First-principles data

Formula & System & Theory & Remark & Result \\
\hline
silicon adatom on the silicon-terminated (10-11) face of C40-phase NbSi$_2$ & top atoms rearranged into the most stable geometry found in the bulk-terminated surface cell & r2SCAN + transition-state theory with r2SCAN vibrations & this method missed its lab check on pure metals' adatoms; this form of the face wouldn't be stable in equilibrium & log10 D of the defect itself, not weighted by its concentration, in cm²/s at 300 °C along [010] -6.0 \\
gaseous Ni(acac)2 & name: bis(acetylacetonato)nickel & ωB97M-V//ωB97X-D3(BJ) & not checked against measurements & VDE (anion) 1.37 eV \\
a-Al$_2$O$_3$ with a surface OH coverage of 7.2 per nm² & reaction O-H* + WOCl4 → O-WOCl3* + HCl, slab cell with a surface area of 1.11 nm² & optB88-vdW//r2SCAN+rVV10 & not checked against measurements; one patch of a glass that a learned potential made; other bonds change too; the slab has a lower form & reaction energy to the adsorbed products, relative to the separated reactants -1.73 eV; E(separated products) − E(separated reactants) -1.20 eV; energy required to desorb the gaseous product 0.53 eV \\
the reaction cyclo[CH(SiCl)CHCHCHCH]* → cyclo[CH(Si)CHCHCHCH]* + Cl* on Ni-terminated δ-Ni2Si(100) (axes b < a < c) & - & optB88-vdW//rev-vdW-DF2 & the same calculation in rev-vdW-DF2 missed its lab check; no saddle, as the path falls straight to the products & forward barrier on the proposed reaction coordinate, measured from the adsorbed reactant 0.00 eV \\
isolated neutral V–I diatomic system & lowest-energy state found, ratio of the interatomic potential to the unscreened nuclear repulsion & scalar-relativistic r2SCAN & not checked against measurements & Coulomb screening function at an internuclear distance of 0.7 Å 0.0254; Coulomb screening function at an internuclear distance of 0.8 Å 0.0183; Coulomb screening function at an internuclear distance of 0.9 Å 0.0136 \\
reaction HCOOH* + I* → HCOO* + HI* on the Mo(110) surface & - & rev-vdW-DF2 & - & breaking O-H bond distance at the TS 1.78 Å; d$_{TS}$(H-I), forming bond 1.73 Å; magnitude of the TS imaginary frequency with the slab atoms held fixed 216 1/cm; q$_{ads}$(TS), net Bader charge -1.33 e; ZPVE correction to the forward barrier height -0.16 eV \\
pristine iridium (111) substrate & C atom (bonded to 2 H, C and Al, and to Ir of the surface) of intact adsorbed AlEt3, coverage = 0.98/nm2 & r2SCAN+rVV10 & partly dissociated, with a bond stretched by over 18% & d$_{min}$(C–H) 1.10 Å; distance from C to its farthest bonded H neighbor 1.11 Å; C-C bond distance 1.52 Å; C-Al bond distance 2.36 Å; C–Ir(surf) bond length 2.19 Å; height h above the top non-H atom of the adsorbate-free slab 2.3 Å \\
uncovered Mo(110) compared with a NH$_2$/NH$_3$ (3:1)-terminated AlN(0001) surface, one group per top Al atom & initial uptake of MoCl5 after the inhibitor butylphosphonic acid (100 Pa; a layer with a one-molecule gap in each cell wherever it stays), precursor pressure at the surface 10 Pa & transition-state theory on r2SCAN+rVV10 (no better than guessing on published processes) & this method missed its lab check on sticking probabilities; first steps on ideal surfaces, not a film's selectivity; this approach missed its lab check on selectivity & log10 of the ratio of the uptake rate on Mo(110) to that on AlN at 250 °C 3.2 \\
pristine tungsten (100) surface & one impact of a neutral 8 eV He atom, θ = 0° from the surface normal, impact parameters b$_1$ = 1.86 Å and b$_2$ = 1.99 Å (both top-layer W), T$_{slab}$ = 0 K, depth = 0 at the topmost host atom, negative above & r2SCAN molecular dynamics & one trajectory, not a mean & depth of the impinging particle after 22.8 fs of simulation time 0.55 Å; depth of the impinging particle after 26.6 fs of simulation time 0.66 Å; depth of the impinging particle after 40.8 fs of simulation time -0.10 Å; depth of the impinging particle after 49.3 fs of simulation time -1.39 Å; depth of the impinging particle after 53 fs of simulation time -2.04 Å; depth of the impinging particle after 60.2 fs of simulation time -3.32 Å \\
a free-standing (111) film of 5 cation layers cut from cubic (fluorite, Fm-3m) CeO2 & with 7 H2O taken up on each face per 51 Å² cell & r2SCAN+rVV10 & not checked against measurements & surface stress σ$_s$ parallel to the 7.67 Å side of the cell (+ tensile, − compressive) -0.34 N/m; surface stress ⊥ 7.67 Å cell edge (+ tensile, − compressive) -0.25 N/m; absolute in-plane shear surface stress parallel to the 7.67 Å cell edge 0.08 N/m \\
SiH2(NHtBu)2 adsorbed on Ru(0001), with a quarter layer of O in hcp hollows (2×2) & coverage 0.57 per nm², intact & vdW-DF2 & at best metastable, as a reacted form is lower in r2SCAN+rVV10 & closest bonding distance of adsorbate H to surface Ru 1.86 Å \\
fcc Cu(111) with 7.9 H atoms per nm², deposited at random and annealed & mean of 2 samples, 89 Å² surface cell & LAK + Boltzmann transport & the same calculation in r2SCAN missed its lab check & surface diffuseness 1 − p (0 = fully specular) 0.954; Δρ·d per surface, thick-film limit 11.20 μΩ cm nm \\
SiCl$_3$N(CH$_3$)$_2$ adspecies on the Si-terminated (011) surface of PtSi (cell axes b < a < c) & - & rev-vdW-DF2 & - & shortest interfacial N–Si bond, adsorbate N to surface Si 2.11 Å; d(C–N) in the adsorbate 1.51 Å; d(N–Si) in the adsorbate 1.83 Å; maximum Si-Cl bond length within the adsorbate 2.05 Å \\
dissociative (e,2e) ionization of gas-phase BH$_2$(PH$_3$) to PH$_3$⁺ and neutral BH$_2$ & - & r2SCAN-D4//ωB97X-D3(BJ) & not checked against measurements & thermochemical threshold E$_{th}$(0 K) 11.38 eV \\
HfO$_2$(-111) (monoclinic phase, bare surface) & reaction Hf(CF3COO)3* + CF3COOH(g) → Hf(CF3COO)4* + H* (on O) at a top Hf atom (originally bonded to 6 O), A = 1.31 nm² per surface cell & HSE06-D3(BJ)//r2SCAN+rVV10 & not checked against measurements; a state may be metastable & energy of reaction for ligand uptake -0.98 eV \\
acid ionization [ReO$_3$Cl(H$_2$O)$_2$](aq) ⇌ H⁺(aq) + [ReO$_3$Cl(OH)(H$_2$O)]⁻(aq) & - & ωB97M-V/SMD//B3LYP-D4 with 12 explicit outer waters & this method missed its lab check; the method's mean absolute error on like measurements is 1.6 log units; a species may have a lower form & pKa value at 25 °C 3.4; standard-state reaction Gibbs free energy (25 °C) 19.5 kJ mol⁻¹ \\